First-principles data

Q: What does LAK with a full core hole on r2SCAN geometries give for an O atom (of a hydroxyl; neighbours Ga at 1.91 Å (which has 4 O), In at 2.08 Å (5 O); H at 0.989 Å; 0.99 Å from the defect) at interstitial H (charge +1; as a hydroxyl; nearest metals Ga at 2.4 Å, Ga at 2.5 Å, In at 2.7 Å, Ga at 2.8 Å and In at 3.5 Å) in amorphous InGaZnO4 of low density (5.53 g/cm³) (1 eV broadening, energy scale calibrated to ZnO's measured peak) (remark: not checked against measurements; a learned potential made the glass)?
A: The O K-edge absorption cross section at the 1st of 2 peaks is 1.02 Mb and the cross section at the 2nd of 2 maxima in the O K-edge NEXAFS is 1.41 Mb.